DFT results

| Compound | Case | Theory | Remark | Result |
|---|---|---|---|---|
| hydroxylated (101) face of α-cristobalite (SiO2) bearing 4.9 Q³ silanols per nm² | etch step (*O)Si(OH)3 + H3PO4(g) → *OH + Si(OH)3(OPO(OH)2)(g) (H3PO4 breaking the last Si-O back bond; once the site has reacted with 2 H2O), 1.63 nm² cell | rev-vdW-DF2//r²SCAN+rVV10 | not checked against measurements | ΔE_ads prior to reaction (< 0 when bound) -1.27 eV; ΣE(isolated products) − ΣE(isolated reactants) 0.51 eV; energy of reaction for the most favourable site examined, with reactants and products at infinite separation 0.34 eV |
| Cr adatom on a free-standing GaSe monolayer containing a single top-layer Se vacancy | where it lands from below | r²SCAN+rVV10 | this method missed its lab check | height relative to the layer mid-plane (negative below) -3.83 Å |
| an isolated pair of neutral O and Hf atoms | lowest electronic state found, relative to the separate atoms | scalar-relativistic PBE0 | not checked against measurements; lacks spin-orbit coupling, which matters here | interaction potential at an internuclear distance of 0.8 Å 141.5 eV; interaction potential at an internuclear distance of 0.9 Å 79.03 eV; interaction potential at an internuclear distance of 1 Å 43.61 eV; interaction potential at an internuclear distance of 1.1 Å 22.36 eV; interaction potential at an internuclear distance of 1.2 Å 9.222 eV; interaction potential at an internuclear distance of 1.3 Å 1.094 eV |
| surface reaction CN(a) → C(a) + N(a) on the Mo(110) facet | - | harmonic transition-state theory on r²SCAN+rVV10//rev-vdW-DF2 | the same calculation in rev-vdW-DF2 missed its lab check on barriers | log10(kf/s⁻¹) at 200 °C -2.5; log10(kf/s⁻¹) at 300 °C 0.3; log10(kf/s⁻¹) at 400 °C 2.2; lg(k_rev/s⁻¹) at 300 °C, site-normalised, unit coverages -5.2 |
| bimolecular surface reaction of WOF4 and AlH2 adsorbates to WOF3 and AlH2F adsorbates on the (110) face of tungsten | - | harmonic transition-state theory on r²SCAN+rVV10//rev-vdW-DF2 | the same calculation in rev-vdW-DF2 missed its lab check on barriers | log₁₀(k1/s⁻¹), forward step, per site with θ = 1 for each adsorbed reactant, T = 200 °C 8.9; log₁₀(k1/s⁻¹), forward step, per site with θ = 1 for each adsorbed reactant, T = 300 °C 9.4; log₁₀(k1/s⁻¹), forward step, per site with θ = 1 for each adsorbed reactant, T = 400 °C 9.8; lg(k_rev/s⁻¹) at 300 °C, site-normalised, unit coverages -6.7 |
| Ge dangling bond with two Ge and one O back bonds near the Ge(001)/GeO2 interface | 0.9 Å into the Ge from interface 1, total charge -1, reaction: Ge-H + H in a bond of the channel → bare Ge + H2 | DFT-r2SCAN | one path at one site in one model; the bonds that change differ from those named; only H's modes are counted; not checked against measurements | ZPE correction to the forward barrier (H) -0.117 eV; change in forward barrier height due to zero-point energy, deuterated -0.082 eV; ZPE(transition state) − ZPE(final state) for hydrogen -0.074 eV; ΔE_ZPE,rev (D) -0.053 eV; zero-point energy contribution to ΔE of reaction, with hydrogen -0.042 eV; reaction ZPE change, products minus reactants, with D -0.030 eV |
| 4H-silicon carbide | Ge_C center, on the 2b site with 4 Si neighbours at a mean 1.88 Å | DFT-r2SCAN | - | shortest Ge–Si bond length, q = +1 2.15 Å; displacement of Ge from the lattice site in charge state +1 0.03 Å; shortest Ge–Si bond length, q = 0 2.15 Å; displacement of Ge from the lattice site in charge state 0 0.00 Å |
| a-Si3N4 with 4.3 NH2/nm² and 4.3 NH/nm² | reaction N-H* + Ru(EtCp)2 → N-Ru(EtCp)* + EtCpH (Ru(EtCp)2 = bis(ethylcyclopentadienyl)ruthenium) at a full inhibitor layer of HCOOH (bound by HCOOH + NH2* → CHO2* + NH3; 4.3 per nm²), 1.16 nm² cell, gas at 10 Pa | transition-state theory on ωB97M-V//r²SCAN+rVV10 | not checked against measurements; its edge-sharing tetrahedra may be unusually reactive; one patch of a glass that a learned potential made; the slab has a lower form; with estimated vibrations | lg(r_net / s⁻¹) per site, competing pathways excluded, T = 150 °C -28.6; lg(r_net / s⁻¹) per site, competing pathways excluded, T = 250 °C -23.3; lg(r_net / s⁻¹) per site, competing pathways excluded, T = 350 °C -19.8 |
| bixbyite indium(III) oxide | O_i center, charge -1, spin 1/2, about C1 symmetry, nucleus: O with 4 In at 2.10 to 2.42 Å and 1 O at 2.23 Å, 2.23 Å from the atom with the most spin | r²SCAN on HSE06 geometries | this charge is never the stable one; in a test radical the isotropic part was over 25% off the all-electron value | isotropic ¹⁷O hyperfine constant A_iso -79.1 MHz; axial component of the ¹⁷O hyperfine tensor, (A∥ − A_iso)/2 -44.4 MHz |
| polar Pca2₁ ZrO2 containing Sb on 12.5% of cation sites together with compensating O-site vacancies on 3.12% of O sites | stress-free, one quasi-random Zr28Sb4O62 cell, lowest unconstrained path found for polarization reversal in 32 formula units | r²SCAN+rVV10 | - | volume per cation at the transition state 34.77 Å^3; calculated bandgap (at the transition state) 2.6 eV |
| perovskite SrTiO3/BaZrO3 (110) superlattice | 1 and 1 cation planes in turn, stress-free, space group Fmm2, pseudocubic axes a ≤ b | DFT (LDA) | not checked against measurements; omits the quantum motion that keeps real SrTiO3 non-polar | polar displacement parallel to a averaged over titanium sites 0.000 Å; mean Ti polar displacement along the b axis 0.000 Å; mean polar off-centring of titanium along the c axis 0.216 Å |
| ZnF2/Ir(111) | - | RPBE//rev-vdW-DF2 | the same calculation in rev-vdW-DF2 missed its lab check | adsorption energy, with more negative values meaning stronger binding -0.70 eV; ΔEf (vs. Zn(s), HF(g), H2(g)) -0.54 eV |